Calculated properties

r2SCAN+rVV10 predicts that (001)-oriented polar orthorhombic ZrO2 (space group Pca2_1) between short-circuited nitrogen-terminated WN(0001) electrodes (8 cation planes thick, NiAs-type WN strained to fit the film, abrupt single-domain model, polarization counted from cubic fluorite, at the interface that the polarization points toward) (remark: not checked against measurements; the electrode is strained by up to 6.8%; an electrode reconstructed; the film reconstructed here) has an areal density of contacts from the film's Zr to the electrode's W of 26.3 per nm², a shortest length of contacts from the film's Zr to the electrode's W of 3.17 Å and a mean length of contacts from the film's Zr to the electrode's W of 3.56 Å.
r2SCAN+rVV10 predicts that a ferroelectric o-phase (Pca21) Hf0.5Zr0.5O2 (001) layer between two grounded W (110) contacts (8 cation planes thick, ordered alloy, bcc W strained to fit the film, abrupt single-domain model, polarization counted from cubic fluorite, with 1/2 O removed for each outermost cation at its top interface, polarized away from the top interface, at the interface that the polarization points away from) (remark: not checked against measurements) has an areal density of contacts from the film's Zr to the electrode's W of 12.6 per nm², a shortest length of contacts from the film's Zr to the electrode's W of 2.89 Å and a mean length of contacts from the film's Zr to the electrode's W of 3.31 Å.
r2SCAN+rVV10 predicts that a shorted capacitor of polar (Pca21) ZrO2 (001) between WSi2(110) electrodes (8 cation planes thick, tetragonal WSi2 strained to fit the film, abrupt single-domain model, polarization counted from cubic fluorite, at the interface that the polarization points toward) (remark: not checked against measurements; the electrode is strained by up to 7.2%; the film reconstructed here) has an areal density of contacts from the film's Zr to the electrode's W of 10.0 per nm², a shortest length of contacts from the film's Zr to the electrode's W of 2.87 Å, a mean length of contacts from the film's Zr to the electrode's W of 3.21 Å, an areal density of contacts from the film's Zr to the electrode's Si of 13.8 per nm², a shortest length of contacts from the film's Zr to the electrode's Si of 2.92 Å and a mean length of contacts from the film's Zr to the electrode's Si of 3.07 Å.